Simulation summary

Calculations on a slab model of the orthorhombic Pca21 HfO2 (001) surface (free-standing, 6 cation layers) (bulk P ∥ c, 1×2 cell, 2 × [OH⁻(ads) on the +P face, H⁺(ads) on the −P face] per 52 Å² cell) with HSE06 on r²SCAN+rVV10 geometries (remark: not checked against measurements; sensitive to the arrangement of H; the k-mesh can miss a band edge) yield an electron affinity from the bulk CBM at the positive polar surface of 1.46 eV and a χ (bulk CBM, P⁻ surface) of 0.28 eV.
With r²SCAN+rVV10, we obtain for a vacuum-separated ZrO2 (100) slab containing 6 cation layers and constructed from the monoclinic structure (space group P21/c) (double-sided HCl adsorption, 1 per side per 28 Å² cell) (remark: not checked against measurements; sensitive to the arrangement of H; the k-mesh can miss a band edge) an electron affinity from the bulk CBM, averaged over both surfaces of 4.54 eV.
With one-shot HSE06 on r²SCAN+rVV10 orbitals and geometries, we obtain for a free-standing (110) film of 6 cation layers cut from tetragonal (P42/nmc) Hf0.5Zr0.5O2 (indexed on a 3.6 × 3.6 × 5.2 Å cell, Hf and Zr in alternate planes, with 1 × (O added as a peroxide) on each face per 26 Å² cell) (remark: not checked against measurements; it may have no barrier to the lower form; only metastable; the k-mesh can miss a band edge) an electron affinity E_ea of the termination with the higher vacuum energy, using the bulk conduction band edge of 2.68 eV and an E_vac − E_CBM(bulk) at the face with the lower vacuum level of 2.60 eV.